With DFT-r2SCAN, we obtain for Rh3TaSi [Pnma] a total magnetic moment per atom of 0.00 μ_B/atom.
With DFT-HSE06, we obtain for BaYNiO4 [C2/m] (remark: the magnetic order is undecided) a total magnetic moment per atom of 0.00 μ_B/atom.
Calculations on MgBe2H6 [C2/c] with r2SCANh yield a total magnetic moment per atom of 0.00 μ_B/atom.
With r2SCANh, we obtain for TaNa3S4 [P-421c] a total magnetic moment per atom of 0.00 μ_B/atom.